Computed values

* trigonal Ba1 Ga2 Pt2 Sr1 (11-20) surface (#164), 10.9 Å film: hybrid DFT (HSE06) (remark: doubtful: it includes the strain energy of another functional's geometry) E_surf 0.78 J m-2
* La2CoSi (R3m), (11-20) surface, 10.1 Å film: hybrid DFT (HSE06) workfunction 2.91 eV
* K2MoCl4Br2 (C2/m): DFT (LDA) magnetic moment per atom 0.22 μ_B/atom
* monoclinic Ag6 Sn1 Zn6 (#12), Ga substituting for Zn (Ga_Zn) (site 1 of 2), 1 in 12: r2SCAN+SOC (remark: doubtful: it includes the strain energy of another functional's geometry) substitution energy 0.00 eV
* triclinic Se6 Ti1 Zr1 (#2): HSE06+D3 Ti–neighbour distance averaged over the 8 closest atoms 2.664 angstrom
* triclinic Cs2 Ge2 Hg3 S8 (001) surface (#2), 8.5 Å film: DFT (r2SCAN) mean NN distance 2.409 angstrom, film thickness measured between the outermost atomic centers 7.940 angstrom, separation of the closest pair of atoms 2.107 angstrom
* rhombohedral Pt1 S8 Sn3 (#166), nanosheet, 1 layer: r2SCAN+D3(BJ) cleaving energy 0.29 J m-2
* orthorhombic Pb3 Sn1 Ti12 (#44): PET-MAD-S 1.6 (machine-learned potential) average volume per atom 18.5 Å³ per atom
* tetragonal Ba4 Pd2 Pt1 (#122), neutral Pd vacancy (V_Pd), 28-atom cell: hybrid DFT (HSE06) average DOS within approximately ±0.4 eV of the Fermi level 0.483 states/eV per atom
* CoPtCu2 (I-4m2): DFT (r2SCAN) (remark: doubtful: the run may have ended in a false, metastable or unconverged electronic or spin state) average DOS within approximately ±0.2 eV of the Fermi level 1.050 states/eV per atom, average electron speed at the Fermi level 2.583 10⁵ m/s, spin polarisation of the electronic states near the Fermi level -75.64 %, highest spin magnetic moment among all atomic sites 2.108 μ_B
* Hf2TiTe6 (R-3), neutral Hf-on-Ti antisite, 36-atom cell, from the pure elements: rVV10 energy of formation -0.38 eV
* monoclinic Ag1 Cu4 Ni4 Sn3 (#8), Bi substituting for Sn (Bi_Sn) (next to 2 Ag, 6 Cu and 4 Ni), 1 in 9: r2SCAN+SOC average DOS within approximately ±0.4 eV of the Fermi level 0.479 states/eV per atom
* β-LiFePO4: r2SCAN+rVV10 highest spin magnetic moment among all atomic sites 3.529 μ_B; vs observed: LiFePO4 (olivine, Pnma): ordered moment = 3.8 μB (for Fe, neutron diffraction)
* monoclinic Cu2 Ni1 Ti1 (#11): DFT-PBEsol formation enthalpy -0.16 eV atom⁻¹
* monoclinic Ni4 P4 Sc3 (#12), neutral P vacancy (V_P) (6-fold site), 33-atom cell: DFT (r2SCAN) average outward displacement of the defect's nearest neighbors 0.045 angstrom, largest atomic shift in the host crystal 0.128 angstrom
* tetragonal Hf4 Mg1 Zr5 (110) surface (#123), 8.9 Å film: DFT-PBEsol average DOS within approximately ±0.2 eV of the Fermi level 1.453 states/eV per atom
* orthorhombic Ba1 O3 Sn2 (001) surface (#74), 15.4 Å film: DFT-PBEsol ionization potential (IP) 4.27 eV
* monoclinic O8 Sr1 V3 (100) surface (#12), 12.9 Å film: SOGGA magnetic moment per atom 0.08 μ_B/atom
* monoclinic Ni1 Si2 Y2 (#12): DFT-PBEsol average DOS within approximately ±0.4 eV of the Fermi level 0.661 states/eV per atom
* orthorhombic As2 Zr3 (100) surface (#62), 10.5 Å film: SevenNet-l3i5 (machine-learned potential) E_surf 1.43 J m-2
* trigonal Ba1 Mo1 O6 Sb1 (#149), neutral Sb self-interstitial (Sb_i), 27-atom cell, from the pure elements: rVV10 (remark: doubtful: it includes the strain energy of another functional's geometry) energy of formation 4.98 eV
* Pd7Ag2 (P-31m): EAM (force field) G_Hill 43.07 GPa, modulus of elasticity (Hill average) 119.2 GPa, C11 245.1 GPa, C12 143.4 GPa, C13 127.4 GPa, C33 249.1 GPa
* Hf3 Si1, (100)-oriented film, about 11 Å thick, with Ti for the outermost Hf: DFT (r2SCAN) magnetic moment per atom 0.07 μ_B/atom
* HfTi2NbN4 (P4mm), neutral Ti-on-Nb antisite, 32-atom cell: DFT-PBEsol average DOS within approximately ±0.4 eV of the Fermi level 0.415 states/eV per atom